tetragonal Au2CuSbSe4 (I-42m), at 2 GPa
functional: r²SCAN
mean atomic volume: 25 Å³/atom

monoclinic YSc4InN6 (Pm)
functional: GGA-PBEsol
mean atomic volume: 12 Å³/atom